rMS-RPBEl gives a tetragonal BaRh2B2(101) slab (I4/mmm, No. 139) (3.7-Å-thick slab) a work function of 3.86 eV. r2SCAN+D3(BJ) gives a sheet of W2N3 (P63/mmc) (1 layer) a mean distance to the nearest neighbour of 2.046 Å, a height between the outermost atoms of 5.136 Å and a lattice constant a of 2.889 Å. DFT-HSE06 gives RuAl3 (P42/mnm) a volume of 17.1 Å³/atom. DFT-HSE06 predicts that a neutral Pd self-interstitial (Pd_i) in trigonal Pd13Tl9 (P-3m1, No. 164) (in the thallium-rich limit, using a cell of 44 atoms) (remark: doubtful: it includes the strain energy of another functional's geometry) has a formation energy of 1.25 eV. DFT-PBEsol predicts that the (001) surface of LiAlSi2O6 (C2/c) (9.8 Å film) has an ionization potential of 6.32 eV. DFT-HSE06 predicts that a monoclinic In2Al3N5(100) slab (C2, No. 5) (3.6-Å-thick slab) has a surface energy of 2.19 J/m2. r2SCAN+rVV10 predicts that Pb substituting for K in rhombohedral KNbO3 (R3m) (1 in 7) (remark: doubtful: the cell isn't fully relaxed) has a substitution energy of 2.33 eV. HISS predicts that a tetragonal Sr4CaS5(100) slab (I4/mmm, No. 139) (4.2-Å-thick slab) has an ionization potential of 5.63 eV. PET-OMat-S (machine-learned potential) predicts that monoclinic PdZrWSe6 (Cm, No. 8) (remark: doubtful: it includes the strain energy of another functional's geometry) has a formation energy of -0.62 eV/atom. DFT (LDA) gives tetragonal Mg2SeTe (P4/mmm, No. 123) (remark: doubtful) a hole mass (harmonic mean over directions) of 0.314 m_e. DFT-HSE06 predicts that a tetragonal Pt3Ni(100) slab (I4/mmm, No. 139) (5.7-Å-thick slab) has a computed band gap of 0.00 eV. r2SCAN+rVV10 gives a tetragonal YGe(001) slab (I41/amd, No. 141) (10.6-Å-thick slab) a density of states within about 0.2 eV of the Fermi level of 0.700 states/eV per atom. DFT-HSE06 predicts that a tetragonal molybdenum dioxide(110) slab (9.8-Å-thick slab) has a density of states within about 0.2 eV of the Fermi level of 0.107 states/eV per atom, a spin polarisation near the Fermi level of 100 % and a largest spin moment on one atom of 1.552 μB. DFT-PBEsol gives a neutral In self-interstitial (In_i) in rhombohedral CaIn2PbCl6 (R3, No. 146) (30-atom supercell, referenced to the pure elements) a formation energy of 1.23 eV. r2SCAN+D3(BJ)-ATM gives 1T-TiSe2 (P-3m1) a density of states within about 0.4 eV of the Fermi level of 0.287 states/eV per atom. HISS gives monoclinic InSbSe (Pm, No. 6) a computed smallest direct gap of 1.945 eV and a hole mass (harmonic mean over directions) of 0.862 m_e.